Simulation summary

With HSE06, we obtain for Fe5Ni6Ga (space group C2/m) a magnetic moment per atom of 1.64 μB/atom.
Calculations on ZrCrSi4C6 (space group Pmm2) with mTASK yield a magnetic moment per atom of 0.16 μB/atom.